Computed values

an extra In atom in amorphous HfO2 (mean over cells' lowest sites) was studied in r2SCAN (remark: not checked against measurements; a learned potential made the glass), where its (+1/+3) defect level above the top of the valence band equals 2.49 eV.
Within r2SCAN with HSE06 band edges, a manganese interstitial defect in HfZrO₄ (hafnium zirconate) (P1̄, no. 2) (ordered phase of the alloy) (remark: a lower state may be missing; less sure for a partly filled d or f shell; a charge may not be stable; the host's gap may be too narrow) is found to have a (0/+1) defect level above the top of the valence band of 4.45 eV, a (0/+1) defect level below the bottom of the conduction band of 0.92 eV, a (-1/0) defect level above the top of the valence band of 4.63 eV and a (-1/0) defect level below the bottom of the conduction band of 0.75 eV.
the SiH₃Cl* → SiH₂Cl* + H* step on Si-terminated CoSi₂(111) at a CH₂CHCH₂ precoverage of 6.3 nm⁻² (surface cell area 1.12 nm²) was studied in rev-vdW-DF2 (remark: this method missed its lab check on clean surfaces' barriers; the surface itself rearranges; the layer rearranges into a higher form than its reference, and a lower one may exist; the barrier may be too high, as the path starts above the reactants' lowest state; the search may have missed a lower arrangement of the layer; a lower path may have been missed; DFT didn't follow the whole path), where its transition-state energy relative to the separately adsorbed products equals 1.55 eV.
thermal ALD of molybdenum films on Mo(110) from MoF₆, with Si₂H₆ as the second reactant (doses: 10 Pa for 2 s then 100 Pa for 10 s, with 5 s purges) was studied in a mean-field microkinetic model on optB88-vdW//rev-vdW-DF2 (worse than guessing on published processes) (remark: this model missed its lab check; some by-products' volatility is assumed), where its lower bound of the atomic layer deposition temperature window, scanned over 50–400 °C equals 50 °C.
An O atom (bonded to 3 In and 1 Ga; 3.32 Å from the defect) at an O vacancy holding two H (charge +2; as one H on metal and a hydroxyl; the missing O was bonded to 2 In and 2 Ga; nearest metals Ga at 1.9 Å, In at 2.2 Å, In at 2.3 Å, Ga at 3.3 Å and Ga at 3.5 Å) in amorphous indium-gallium oxide (2:1 In:Ga) was studied in r2SCAN (remark: not checked against measurements; a learned potential made the glass; without the cell's charged background, about 0.2 eV higher per unit of positive charge; with the core hole its sign may differ), where its initial-state O 1s core-level shift (CLS) from the mean O binding energy in the defect-free film equals 0.25 eV and its O 1s binding energy shift without final-state effects, relative to the same atom in the absence of the defect equals 0.09 eV.
Within HSE06 on r2SCAN geometries, Sn replacing Al at a mixed edge–screw threading dislocation with an a+c Burgers vector in AlN (aluminium nitride) (P6₃mc, no. 186) (slip vector 1/3⟨11-23⟩, slip plane (11̄00), line sense [0001], minimum-energy core found, single defect in a cell 10.0 Å long along the line) (remark: the same calculation in r2SCAN missed its lab check in Si; may not be converged with the cell's size) is found to have a dislocation binding energy with the Fermi level at the middle of the band gap, positive if attractive, defect charge +1 in the bulk and -1 at the dislocation core of 1.20 eV, a binding energy to the dislocation in charge state +1 (positive = attractive) of 1.02 eV and a binding energy to the dislocation in charge state -1 (positive = attractive) of 4.61 eV.
Within r2SCAN ΔSCF on r2SCAN+rVV10 geometries, a C atom (in C5H16NSi, which has no bond to the surface; bonded to 3 H and Si; C-Si 1.85 Å; one of 2 alike) of reacted SiMe3(NMe2) (turned into C5H16NSi (with H from the slab, with no bond to the surface)) on GaAs(100)-(2×2), ending in As dimers with one H each (θ = 0.78 nm⁻²) (remark: not checked against measurements; other products may be lower) is found to have a ΔBE(C 1s) vs. C bonded to 3 H and 1 Si in Me3SiNMe2(g) of 0.11 eV, a C 1s core-level shift in the initial-state approximation, referenced to C bonded to 3 H and Si in gaseous Me3SiNMe2 of 1.69 eV and a final-state term of ΔE_B(C 1s) relative to C bonded to 3 H and Si in gaseous (CH3)3SiN(CH3)2 of -1.58 eV.
the reaction Ni(iPr-amd)2* → Ni(iPr-amd)* + iPr-amd* on Al/Ni-terminated NiAl(110) precovered with 12.2 Al per nm² (1.64 nm² cell, iPr-amd: N,N'-diisopropylacetamidinate) was studied in r2SCAN+rVV10//rev-vdW-DF2 (remark: the same calculation in rev-vdW-DF2 missed its lab check on clean surfaces' barriers; the saddle has no imaginary mode on a rigid slab; the surface itself rearranges), where its transition-state level on the energy profile, with the gas-phase reactant as zero equals -3.09 eV.
the gas-phase ligand exchange Si(OCH3)4 + GeH4 → SiH(OCH3)3 + GeH3OCH3 was studied in ωB97M-V//ωB97X-D3(BJ), where its Eckart κ(T) for the highest transition state at T = 100 °C equals 1, its Eckart κ(T) for the highest transition state at T = 200 °C equals 1, its Eckart κ(T) for the highest transition state at T = 300 °C equals 1 and its Eckart κ(T) for the highest transition state at T = 400 °C equals 1.
the reaction [Ru(C₂O₄)₂(H₂O)₂]⁻(aq) + C₂O₄²⁻(aq) ⇌ [Ru(C₂O₄)₃]³⁻(aq) + 2 H₂O (ligand, in any protonation state: oxalate) was studied in PBE0-D3(BJ)/SMD//B3LYP-D4 with no outer waters (remark: the same calculation in ωB97M-V/SMD missed its lab check; the method's mean absolute error on like measurements is 10.0 log units), where its log10 of the complex formation constant at 25 °C equals 13.8.
Interstitial As in HfSiO4 (I41/amd) was studied in G0W0@r2SCAN + r2SCAN relaxation energies (remark: a lower state may be missing; a charge may not be stable; an unsure finite-size correction; the carriers may be the host's own; the host's gap may be too narrow; the carriers probably lie mostly on the host's atoms; not converged with the cell's size; not checked against measurements), where its (-5/-3) defect level above the top of the valence band equals 7.77 eV.
The complex formed by beryllium replacing gallium and aluminum replacing gallium in GaN (gallium mononitride) (charge 0, Cs symmetry, local vibrational mode: the 4th highest of 8, in a phonon gap) was studied in r2SCAN, where its KE(N)/KE(mode) for N at 1.72 Å from defect Be (higher ratio of 2 such atoms) equals 0.27, its fraction of the mode's kinetic energy localized on the defect's Be atom equals 0.23, its fractional contribution to the kinetic energy of the mode from one nitrogen atom located 1.73 Å from the defect beryllium equals 0.17, its fractional contribution to the mode's kinetic energy from the smaller contributor of 2 nitrogen atoms 1.72 Å from the defect's beryllium equals 0.07, its fractional contribution to the kinetic energy of the mode from one nitrogen atom located 1.88 Å from the defect aluminum equals 0.03 and its angle between the c axis and the displacement of the defect Be atom equals 80 deg.